First-principles data

Crystal, System, Functional, Remark, Result
TiN(100) (clean surface), "reaction Ru(tmm)(CO)3 → Ru(tmm)(CO)2* + CO* (Ru(tmm)(CO)3 = tricarbonyl(trimethylenemethane)ruthenium) at a full inhibitor layer of iodoethane (bound by EtI → C2H5* + I*; 1.7 per nm²), 1.78 nm² cell, gas at 10 Pa", transition-state theory on r2SCAN+rVV10, not checked against measurements; an unconfirmed saddle; with estimated vibrations, log10 of the reverse rate constant in s⁻¹ at 250 °C -0.6
a-HfO2 slab with 6.7 surface OH per nm², "reaction [C6H6N]* + GaMe3 → Me* + [C6H6N]GaMe2 (GaMe3 = trimethylgallium) at a full inhibitor layer of aniline (bound by aniline + OH* → C6H6N* + H2O; 4.2 per nm²), less one molecule per cell,, 1.19 nm² cell, gas at 10 Pa", transition-state theory on ωB97M-V//r2SCAN+rVV10, "not checked against measurements; from a constrained structure, not a true saddle; one patch of a glass that a learned potential made; the products lie above the transition state; with estimated vibrations", "log10 of the first-order rate constant for reaction of the adsorbed species, in s⁻¹, at 250 °C -1.1"
bare Cu(100), "reaction C4H9S* → C4H8 + SH* at a full inhibitor layer of butanethiol (bound by BuSH → C4H9S* + ½ H2; 5.9 per nm²), 1.01 nm² cell", RPBE//r2SCAN+rVV10, r2SCAN+rVV10 missed its lab check on layers' densities and losses, activation energy barrier 1.70 eV; ΔE_rxn to the adsorbed products 0.71 eV; reaction energy after desorption of the gaseous product -0.54 eV; desorption energy of the gaseous by-product -1.25 eV
clean Ru(0001), "reaction [C6H5O]* + Hf(NMe2)4 → NMe2* + [C6H5O]Hf(NMe2)3* (Hf(NMe2)4 = tetrakis(dimethylamido)hafnium) at a full inhibitor layer of phenol (bound by phenol → C6H5O* + ½ H2; 2.5 per nm²), less one molecule per cell,, 1.57 nm² cell, gas at 10 Pa", transition-state theory on rev-vdW-DF2//r2SCAN+rVV10, not checked against measurements; an unconfirmed saddle; with estimated vibrations, "log10 of the first-order rate constant for reaction of the adsorbed species, in s⁻¹, at 250 °C 0.8"
a-SiO2 slab with 4.1 surface OH per nm², "reaction O-[C3H9Si]* + Ta(NtBu)(NMe2)3 → O-Ta(NtBu)(NMe2)2* + [C3H9Si]NMe2 (Ta(NtBu)(NMe2)3 = (tert-butylimido)tris(dimethylamido)tantalum) at a full inhibitor layer of (dimethylamino)trimethylsilane (bound by SiMe3(NMe2) + H* → SiC3H9* + C2H7N; 2.8 per nm²), 1.45 nm² cell, gas at 10 Pa", transition-state theory on ωB97M-V//r2SCAN+rVV10, "not checked against measurements; from a constrained structure, not a true saddle; one patch of a glass that a learned potential made; the slab has a lower form; with estimated vibrations", "log₁₀ of the net reaction rate per surface site (s⁻¹) at 150 °C, side reactions ignored -26.4; log₁₀ of the net reaction rate per surface site (s⁻¹) at 250 °C, side reactions ignored -22.2; log₁₀ of the net reaction rate per surface site (s⁻¹) at 350 °C, side reactions ignored -19.3"
clean W(110), "tetrakis(ethylmethylamido)hafnium adsorbed on a full inhibitor layer of aniline (bound by aniline → C6H6N* + ½ H2; 2.7 per nm²), less one molecule per cell,, 1.48 nm² cell", r2SCAN+rVV10, -, "d(H_ads–W_surf), shortest 2.96 angstrom; h(Hf) of the precursor above the uppermost heavy atom of the unperturbed layer 3.5 angstrom; q_Bader of the adsorbed molecule -0.05 e"